SrPa<sub>2</sub>O<sub>6</sub> in No. 70 by DFT (r2SCAN) => atomic volume 13.7 A^3/atom
Ba<sub>2</sub>TeF<sub>2</sub> in No. 139, temperature: 300 by PET-OMAD, anharmonic (SCPH), static frequency at 300 K, on a structure that the potential relaxed and DFT didn't => static SCPH frequency of the lowest zone-center optical mode at 300 K using an MLIP 73 cm^-1
Rb<sub>3</sub>NiO<sub>3</sub> in No. 44 by DFT (r2SCAN) => calculated direct gap E<sub>g</sub>^dir 0.88 eV
Cs<sub>2</sub>HgZnF<sub>6</sub> in No. 225 by HSEsol => calculated E<sub>g</sub> 3.73 eV
Mn2SbAs in Pnma by DFT (r2SCAN) => formation energy -0.31 eV/atom
YBiI6 in P312 by hybrid DFT (HSE06) => calculated direct gap E<sub>g</sub>^dir 3.18 eV
MnPa<sub>2</sub>O<sub>6</sub> in No. 15 by r2SCAN+U => magnetic moment 0.00 μB/atom
Sr(IO<sub>3</sub>)<sub>2</sub> in No. 4 by DFT (PBE) => density 3.84 g cm⁻³, decomposition energy (negative if stable) 24 meV per atom, cohesion energy 3.57 eV/atom [experimental value: Sr(IO3)2 (P-1): density = 5.045 g/cm³ (288 K)]
Cr<sub>2</sub>Nb<sub>4</sub>O<sub>13</sub> in No. 8 by r2SCAN+U => formation energy -2.75 eV/atom
PdIn<sub>4</sub>Br<sub>4</sub> in No. 215 by optB86b-vdW => density 5.23 g cm⁻³, decomposition energy (negative if stable) 211 meV per atom
Mn<sub>2</sub>Ni<sub>4</sub>AlGe in No. 166 by DFT (r2SCAN) => atomic volume 12.0 A^3/atom
Rb<sub>2</sub>LiAlSb<sub>2</sub> in No. 115 by DFT (PBE) => density 3.84 g cm⁻³, decomposition energy (negative if stable) 40 meV per atom, cohesion energy 2.47 eV/atom, DOS at the Fermi level 0.01 per eV per atom
Ir2S3 in Pbcn by DFT (r2SCAN) => atomic volume 15.8 A^3/atom
BaAuSn in No. 194 by DFT (r2SCAN) => magnetic moment 0.10 μB/atom
ScTc<sub>3</sub>C in No. 221 by DFT (r2SCAN) => maximum local magnetic moment 0.51 μB, volume magnetization μ<sub>0M</sub> 0.39 T, abs(P(E<sub>F</sub>)) 12 %, magnetic energy difference ΔE = E<sub>other</sub> − E<sub>FM</sub> (lowest-energy other order) 28 meV per magnetic atom
Sr<sub>2</sub>GaOsO<sub>6</sub> in No. 123 by DFT (r2SCAN) => magnetic moment 0.26 μB/atom